DFT results

When the first intermediate in the aqueous cleavage of the Sn-O bond of SnF3-OSi(OH)3 (a cluster model of a silicate of Sn) by HF2⁻ (3 further explicit waters, etchant at 1 mol/L, a path on which the metal first binds the new group; at this point: with the bond whole and a new group other than water on the metal) is calculated with B3LYP-D4/C-PCM, the Sn-O distance (bond to the leaving group) is 2.035 Å.